| crystal | system | functional | remark | result |
|---|---|---|---|---|
| HfO2(001) (monoclinic, aminated, 3.8 bridging NH2 + 3.8 bridging OH per nm²) | N atom (in C8H25N4Sn; bonded to 2 C and Sn, and to Hf of the surface) of reacted Sn(NMe2)4 (turned into C8H25N4Sn (with H from the slab, on Hf and N)), θ = 0.95 nm⁻² | r2SCAN ΔSCF on r2SCAN+rVV10 geometries | its lab check passed, but had no case like this; the surface is metastable, as it has a lower form; other products may be lower | core-level N 1s binding energy (from the vacuum level of the adsorbate-free surface, calibrated to one measured line) 402.40 eV |
| bare β-Si3N4 (0001) surface | surface N atom (bonded to 2 Si, and to Si of the adsorbate; 0.3 Å below the adsorbate-free surface's top heavy atom) beside reacted Si2Cl6 (split into Cl4Si2 (on N and Si) and 2 × Cl (on Si)), θ = 0.67 nm⁻² | PBEsol ΔSCF on r2SCAN+rVV10 geometries | its lab check passed, but had no case like this; the surface is metastable, as it has a lower form; other products may be lower | core-level N 1s binding energy (from the vacuum level of the adsorbate-free surface, calibrated to one measured line) 403.24 eV; core-level N 1s binding-energy shift (relative to the substrate's own line) 0.43 eV |
| bare, unpassivated (100) TiN | surface N atom (bonded to 5 Ti, and to Si of the adsorbate; 0.1 Å above the adsorbate-free surface's top heavy atom) beside intact adsorbed SiCl2, θ = 0.86 nm⁻² | r2SCAN ΔSCF on r2SCAN+rVV10 geometries | its lab check passed, but had no case like this | core-level N 1s binding energy (from the Fermi level, calibrated to one measured line) 397.40 eV; core-level N 1s binding-energy shift (relative to the substrate's own line) 0.18 eV; initial-state part of the N 1s shift (relative to the substrate's own line) 0.01 eV; final-state (screening) part of the N 1s shift (relative to the substrate's own line) 0.17 eV |
| α-cristobalite SiO2 (101) with silanol number αOH = 4.9 nm⁻² (single silanols) | N atom (in a molecule with no bond to the surface; bonded to 2 H and C; accepting an H bond from O, donating an H bond to O) of intact adsorbed MeNH2, θ = 0.61 nm⁻² | PBEsol ΔSCF on r2SCAN+rVV10 geometries | its lab check passed, but had no case like this | core-level N 1s binding energy (from the vacuum level of the adsorbate-free surface, calibrated to one measured line) 405.59 eV |
| hydroxylated (-111) surface of monoclinic ZrO2 with 4.5 bridging OH groups per nm² | N atom (bonded to 2 C and Si) of intact adsorbed SiH3(NiPr2), θ = 0.75 nm⁻² | HSE06 ΔSCF on r2SCAN+rVV10 geometries | its lab check passed, but had no case like this; a bond of the surface opens | core-level N 1s binding energy (from the vacuum level of the adsorbate-free surface, calibrated to one measured line) 402.00 eV |
| non-crystalline InGaZnO4 carrying 6.9 OH per nm² of surface | N atom (in C4H13HfN2O; bonded to 2 C and Hf) of the adsorbed product of the step O-Hf(NMe2)3* + H2O → O-Hf(NMe2)2(OH)* + HNMe2 (earlier: Hf(NMe2)4 binds at O-H and loses NMe2 as HNMe2), θ = 0.86 nm⁻² | HSE06 ΔSCF on r2SCAN+rVV10 geometries | its lab check passed, but had no case like this; one small patch, and a learned potential made the glass; the surface is metastable, as it has a lower form; the product may have lower forms | core-level N 1s binding energy (from the vacuum level of the adsorbate-free surface, calibrated to one measured line) 402.62 eV |
| bare GaN(10-10) | N atom (bonded to 2 C and Sn; one of 2 alike) of intact adsorbed Sn(NMe2)4, coverage 1.01 per nm² | HSE06 ΔSCF on r2SCAN+rVV10 geometries | its lab check passed, but had no case like this | core-level N 1s binding energy (from the vacuum level of the adsorbate-free surface, calibrated to one measured line) 403.04 eV; core-level N 1s binding-energy shift (relative to the substrate's own line) 1.26 eV |